Computed values

- GaZr2Sc (space group P4/mmm): r²SCAN interband ε2 (0.5 eV) 70, interband ε2 (0.75 eV) 56, interband ε2 (1 eV) 43, interband ε2 (1.25 eV) 33, interband ε2 (1.5 eV) 34, interband ε2 (2 eV) 24